## rhombohedral Sr<sub>3</sub>Ga<sub>2</sub>O<sub>6</sub> (space group R-3c, rhombohedral)
DFT-r2SCAN results
remark: with most of the surface rearranged
mean surface energy of the equilibrium shape: 1.05 J/m²
share of the equilibrium shape on its main form of face: 30 %
flatness of the equilibrium shape: 1.01
elongation of the equilibrium shape: 1
sphericity of the equilibrium shape: 0.947
formation energy of a 5 nm particle: -2.509 eV per atom

## rhombohedral Ti<sub>2</sub>ZnN (space group R-3m, rhombohedral)
DFT-r2SCAN results
mean surface energy of the equilibrium shape: 1.75 J/m²
share of the equilibrium shape on its main form of face: 76 %
flatness of the equilibrium shape: 1
elongation of the equilibrium shape: 1.04
sphericity of the equilibrium shape: 0.87
formation energy of a 5 nm particle: -0.942 eV per atom

## magnesium aluminate spinel
DFT (LDA) results
remark: with most of the surface rearranged
mean surface energy of the equilibrium shape: 1.546 J/m²
flatness of the equilibrium shape: 1
elongation of the equilibrium shape: 1
formation energy of a 5 nm particle: -3.219 eV per atom
experimental value: mean surface energy 1.8 J/m² (spinel, surface enthalpy, average over faces, derived indirectly, oxide melt solution calorimetry)

## monoclinic La<sub>2</sub>Ni<sub>2</sub>I (space group C2/m, monoclinic)
r2SCAN+rVV10 results
mean surface energy of the equilibrium shape: 0.81 J/m²
share of the equilibrium shape on its main form of face: 33 %
flatness of the equilibrium shape: 1.837
elongation of the equilibrium shape: 1.02
sphericity of the equilibrium shape: 0.88
formation energy of a 5 nm particle: -0.593 eV per atom

## MoSi2-type Ti2Zn (space group I4/mmm)
DFT-r2SCAN results
mean surface energy of the equilibrium shape: 2.05 J/m²
share of the equilibrium shape on its main form of face: 29 %
flatness of the equilibrium shape: 1.09
elongation of the equilibrium shape: 1
sphericity of the equilibrium shape: 0.96
formation energy of a 5 nm particle: 0.075 eV per atom

## triclinic Hf<sub>3</sub>SnO<sub>8</sub> (space group P-1, triclinic)
r2SCAN+rVV10 results
mean surface energy of the equilibrium shape: 1.61 J/m²
share of the equilibrium shape on its main form of face: 22 %
flatness of the equilibrium shape: 1.1
elongation of the equilibrium shape: 1.01
sphericity of the equilibrium shape: 0.897
formation energy of a 5 nm particle: -3.191 eV per atom

## orthorhombic SZO (space group Pnma, orthorhombic)
r2SCAN+rVV10 results
mean surface energy of the equilibrium shape: 1.499 J/m²
share of the equilibrium shape on its main form of face: 39 %
flatness of the equilibrium shape: 1
elongation of the equilibrium shape: 1.01
sphericity of the equilibrium shape: 0.94
formation energy of a 5 nm particle: -3.490 eV per atom

## rhombohedral Fe<sub>8</sub>Ni (space group R-3, rhombohedral)
DFT-r2SCAN results
mean surface energy of the equilibrium shape: 2.55 J/m²
flatness of the equilibrium shape: 1
elongation of the equilibrium shape: 1.01
sphericity of the equilibrium shape: 0.97
formation energy of a 5 nm particle: 0.191 eV per atom

## monoclinic Ca<sub>2</sub>Ir<sub>2</sub>Ga (space group C2/c, monoclinic)
r2SCAN+rVV10 results
mean surface energy of the equilibrium shape: 1.34 J/m²
share of the equilibrium shape on its main form of face: 35 %
flatness of the equilibrium shape: 1.04
elongation of the equilibrium shape: 1.08
sphericity of the equilibrium shape: 0.94
formation energy of a 5 nm particle: -0.376 eV per atom

## Cu2HgSiTe4 (space group I-4), face: (0 0 1)
r2SCAN+rVV10 results
remark: with most of the surface rearranged
mean surface energy of the equilibrium shape: 0.47 J/m²
flatness of the equilibrium shape: 1
elongation of the equilibrium shape: 1.07
formation energy of a 5 nm particle: -0.004 eV per atom

## Ti<sub>2</sub>GaN MAX phase
DFT-PBEsol results
mean surface energy of the equilibrium shape: 2.135 J/m²
share of the equilibrium shape on its main form of face: 44 %
flatness of the equilibrium shape: 1
elongation of the equilibrium shape: 1.31
sphericity of the equilibrium shape: 0.93
formation energy of a 5 nm particle: -1.122 eV per atom

## trigonal Na<sub>2</sub>NbI<sub>6</sub> (space group P321, trigonal)
r2SCAN+rVV10 results
remark: with most of the surface rearranged
mean surface energy of the equilibrium shape: 0.20 J/m²
flatness of the equilibrium shape: 1.31
elongation of the equilibrium shape: 1
sphericity of the equilibrium shape: 0.95
formation energy of a 5 nm particle: -0.856 eV per atom

## monoclinic Zr<sub>4</sub>C<sub>2</sub>O (space group C2/m, monoclinic)
DFT-r2SCAN results
mean surface energy of the equilibrium shape: 1.796 J/m²
share of the equilibrium shape on its main form of face: 55 %
flatness of the equilibrium shape: 1.24
elongation of the equilibrium shape: 1.03
sphericity of the equilibrium shape: 0.85
formation energy of a 5 nm particle: -1.268 eV per atom

## rhombohedral Fe<sub>8</sub>Co<sub>2</sub>Si (space group R-3m, rhombohedral)
DFT-r2SCAN results
mean surface energy of the equilibrium shape: 2.55 J/m²
flatness of the equilibrium shape: 1
elongation of the equilibrium shape: 1
sphericity of the equilibrium shape: 0.96
formation energy of a 5 nm particle: 0.065 eV per atom

## YTaB4 (space group Pbam)
DFT-r2SCAN results
mean surface energy of the equilibrium shape: 2.395 J/m²
share of the equilibrium shape on its main form of face: 36 %
flatness of the equilibrium shape: 1.04
elongation of the equilibrium shape: 1
sphericity of the equilibrium shape: 0.94
formation energy of a 5 nm particle: -0.482 eV per atom

## tetragonal Hg<sub>2</sub>GeSe<sub>4</sub> (space group I-4, tetragonal)
DFT-r2SCAN results
remark: with most of the surface rearranged
mean surface energy of the equilibrium shape: 0.32 J/m²
flatness of the equilibrium shape: 1.29
elongation of the equilibrium shape: 1
sphericity of the equilibrium shape: 0.939
formation energy of a 5 nm particle: -0.224 eV per atom